Calculated properties

When a Ga atom (bonded to 4 O; 3.54 Å from the defect) at an O vacancy holding one H (charge +1; as H on metal; the missing O was bonded to 2 Ga and 2 Zn; nearest metals Ga at 2.2 Å, Zn at 2.4 Å, Ga at 2.4 Å, Zn at 2.6 Å and Ga at 3.5 Å) in amorphous ternary oxide containing gallium and zinc in a mole ratio of 2 to 1 is calculated with LAK on r²SCAN geometries (remark: such values missed their lab check; a learned potential made the glass), the ⁷¹Ga quadrupolar coupling constant C_Q is -14.2 MHz.
When a Zr–Ca defect pair (ZrGa–CaGa) in monoclinic Ga₂O₃ (most favourable atomic arrangement for each defect charge) is calculated with HSE06 (remark: the supercell may bias an open shell's anisotropy; not checked against measurements), the CTL (+1/0) referenced to the valence band edge, cell volume changed hydrostatically by -1.5% is 0.501 eV, the CTL (+1/0) referenced to the valence band edge, cell volume changed hydrostatically by +1.5% is 0.512 eV, the Fermi level above E_V at which the stable charge state changes between +1 and 0, with +2% biaxial strain in the (001) plane is 0.407 eV, the defect level E(+1/0) − E_v, uniaxially stressed along [100] to -1% strain is 0.497 eV and the defect level E(+1/0) − E_v, uniaxially stressed along [100] to +1% strain is 0.494 eV.
When CH₃ on Al₃Sc(111) with mixed Al/Sc termination and a Me-amd precoverage of 2.5 per nm² (2.03 nm² cell, Me-amd: N,N'-dimethylacetamidinate) is calculated with rev-vdW-DF2 (remark: this method missed its lab check on clean surfaces), the adsorption energy, with more negative values meaning stronger binding is -1.99 eV.
We ran PBEsol on the band of the rock of CH3 bonded to C (mixed with the rock of CH2 bonded to C and O; the 3rd highest in wavenumber of 3 such; one mode per cell) at the reacting site after the step O-H* + SiMe3(OEt) → O-SiMe2(OEt)* + CH4 on hydroxylated α-cristobalite SiO₂(101) (single silanols, 4.9 OH/nm²) (cell covering 1.6 square nanometres) (remark: such values missed their lab check in r2SCAN+rVV10; the product may have lower forms) and found that its harm. freq. is 778 cm^-1.
We ran PBE0-D3(BJ) on r²SCAN+rVV10 geometries on the reaction Si-CH3 + H2S → Si-SH + CH4 of one molecule with one Si-CH3 bond in porous organosilicate glass (SiCOH) with a CH3:Si ratio of 2:3 (Si₂₇C₁₈O₄₅H₅₄ model) (attack at the Si of one SiO3C1 unit, 1.84 Å bond picked for low saddle-point energy, leaving C attached to 3 H and 1 Si at 111°, 111° and 111° to this bond) (remark: the glass is a bond-switching model) and found that its calculated Γ-point band gap of the cell before the molecule is introduced is 7.77 eV, its calculated band gap E_g of the simulation cell (Γ point, pre-reactive complex) is 6.34 eV, its calculated electronic gap of the cell at k = 0 in the transition state (TS) is 5.60 eV and its calculated Γ-point band gap of the product supercell is 6.56 eV.
We ran ωB97M-V/SMD//B3LYP-D4 with 12 explicit outer waters on the ionization of [Cr(C₆H₅O₂)(H₂O)₄]²⁺ in water to H⁺ and the conjugate base [Cr(C₆H₄O₂)(H₂O)₄]⁺ (ligand, in any protonation state: catecholate) (remark: this method missed its lab check; the method's mean absolute error on like measurements is 1.6 log units) and found that its pKa value at 25 °C is 0.5 and its standard Gibbs free energy change for the reaction at 25 °C is 2.8 kJ/mol.
We ran RPBE//rev-vdW-DF2 on the reaction CH2CHCCH* → CHCHCCH* + H* on Ir(100) (remark: not checked against measurements) and found that its reaction energy with each species adsorbed separately is -0.21 eV.
We ran r²SCAN on r²SCAN+rVV10 geometries on a Cl atom (in ClF2; bonded to 2 F, and to O of the surface) of reacted ClF3 (split into ClF2 (on O and Zn) and F (on Zn)) on bare w-ZnO(101̄0) (surface concentration Γ = 0.75 nm⁻²) (remark: other products may be lower; less sure, as electrons probably drifted into a level that the hole pulls down) and found that its Bader charge of Cl with the core hole (hole charge included) is 0.99 e and its Bader electrons gained by the adsorbate upon core-hole creation (overestimates the charge transfer) is 1.08.
We ran PBEsol on cubic Ni₃Si (No. 221) (L1₂ structure, shear on (111) along [112̄], all other stresses relaxed) (remark: not checked against measurements; in r2SCAN an instability sets in before the peak) and found that its shear strain (engineering) at peak stress is 15.8 %.
We ran rev-vdW-DF2//r²SCAN+rVV10 on the etch step (*Ge)3GeCl + Cl2(g) → (*Ge)2GeCl2 + *GeCl (Cl2 breaking the Ge-Ge back bond) on hydrogen-terminated germanium (111) with one Ge-H bond per top-layer atom (computational cell spanning 1.25 nm² in the surface plane) (remark: not checked against measurements; a ligand bridges two atoms, which the equation doesn't show; other bonds change too) and found that its ΔE (separated reactants → product) is -0.66 eV.
When Zn diffusion along the Σ11 (113)[1-10] symmetric tilt grain boundary in fcc Cu is calculated with r2SCAN (remark: this method missed its lab check), the relative energy of substitutional Zn, referenced to the most stable Zn state there is 0.00 eV, the energy of the Zn_Cu–V_Cu pair relative to the most stable Zn state there is 0.91 eV and the energy of interstitial or interstitialcy Zn above the most favourable Zn configuration there is 2.02 eV.
When a vacancy–P defect pair (VC–PC) in 4H-SiC (No. 186) (both defects at cubic (k) sites of the C sublattice, net magnetic moment 0 μB when the charge is +3 and 1 μB when it is +2) is calculated with HISS (remark: the pair isn't bound at some charges; such values missed their lab check), the vertical transition energy for radiative electron capture, initial charge state +3 is 1.84 eV, the vertical optical ionization energy, electron to the conduction band, initial charge state +2 is 3.10 eV, the vertical transition energy for radiative hole capture, initial charge state +2 is 0.58 eV and the E_abs for hole photoemission to the valence band from q = +3 (vertical) is 1.84 eV.
When a Cr dopant on an Al site (CrAl) in w-AlN (M_tot = 1 μ_B at q = +2, M_tot = 2 μ_B at q = +1) is calculated with r²SCAN + one-dimensional multiphonon theory with HSE06 coupling (remark: depends on where the coupling is taken; such values missed their lab check badly, and real capture can be far faster), the σ_p(T = 300 K) for direct multiphonon capture of a hole at a defect of charge +1 is 5.1e-24 cm².
We ran PBEsol ΔSCF on r²SCAN+rVV10 geometries on a surface Hf atom (bonded to 3 O and 4 F, and to F of the adsorbate; 2.1 Å below the adsorbate-free surface's top heavy atom) beside intact adsorbed HF on fluorinated monoclinic HfO2(-111), with 18.3 F per nm² (coverage 0.76 per nm²) (remark: its lab check passed, but had no case like this; the surface is metastable, as it has a lower form; its calibration, in a metal, may not carry over; a bond of the surface opens; less sure for a transition metal in a compound) and found that its Hf 4f7/2 core ionization energy (relative to the vacuum level of the surface with no adsorbate, calibrated using one experimental peak) is 24.35 eV.
We ran r²SCAN+rVV10 on the reaction Si-CH3 + H2S → Si-SH + CH4 of one molecule with one Si-CH3 bond in organosilicate glass (SiCOH) with one methyl group to three Si (modelled as Si30C10O55H30) (at one 1.84 Å bond picked as typical, with the attacked Si bonded to 3 O and 1 C, and the leaving C to 3 H and 1 Si at angles of 110°, 111° and 111° to the bond, in the product) (remark: the glass is a bond-switching model) and found that its QTAIM charge of the attacked Si center is 3.14 e and its Bader charge of the sulfur from the molecule is -0.68 e.
We ran r²SCAN on r²SCAN+rVV10 geometries on the reaction Si-Si + H2 → Si-H + H-Si of one molecule with one Si-Si bond in silicon-rich hydrogenated amorphous silicon nitride (SiN:H) with 13% H (modelled as Si52N56H16) (lowest found in a search over such bonds) (remark: the same calculation in r2SCAN+rVV10 missed its lab check on reaction energies; the glass is a bond-switching model) and found that its product-state energy with the free molecule plus empty glass as the zero of energy (negative = more stable) is -0.47 eV.